- Bi atom inserted into amorphous La2O3, in charge state +3, EF = (E_VBM + E_CBM)/2, averaged over the most favourable site per cell: HSE06 on r²SCAN geometries (remark: not checked against measurements; a learned potential made the glass; the glass settled further in some cells; this method may prefer other sites) solution energy relative to a free Bi atom -2.08 eV
- antipolar orthorhombic (Pbca) HfO2 with uncompensated vacancies on 3.12% of the O sites, clamped to the polar phase's (001) plane at +2% biaxial strain, in its own lowest orientation, Hf32O62 cell: HSE06 on r²SCAN+rVV10 geometries (remark: not checked against measurements) HOMO energy relative to the polar Pca2_1 film, anion-aligned -0.09 eV, conduction band minimum relative to that of the polar Pca21 film (aligned at the anions) -0.03 eV